{"formula": "Ti8Pt", "sg": "I4/mmm, tetragonal", "case": "lattice fixed to that of Hf8Pt", "xc": "r2SCAN", "mean distance to the closest neighbouring atom [angstrom]": 2.942, "mean distance between the titanium site and the 14 closest atoms [angstrom]": 3.218}
{"formula": "CrGeO4", "sg": "P-421m, tetragonal", "xc": "TPSS", "net magnetic moment μ [μB/atom]": 0.33}